First-principles data

With r2SCAN meta-GGA, we obtain for As at infinite dilution in cubic ErP in No. 225 (remark: it replaces P; with a chemical potential of -3.74 eV for the replaced atom) a heat of solution from its element of -3.56 eV.

With r2SCAN meta-GGA, we obtain for La at infinite dilution in hexagonal ZrBe2 in No. 191 (remark: it replaces Zr; with a chemical potential of 0.0 eV for the replaced atom) a heat of solution from its element of 2.01 eV.

With r2SCAN meta-GGA, we obtain for Au at infinite dilution in C54 TiSi2 in No. 70 (remark: it replaces Ti; with a chemical potential of -1.59 eV for the replaced atom) a heat of solution from its element of 1.50 eV.

With r2SCAN meta-GGA, we obtain for a dilute Mo solute in W2C in P-31m (remark: it replaces W; with a chemical potential of 0.0 eV for the replaced atom) a heat of solution from its element of -0.23 eV.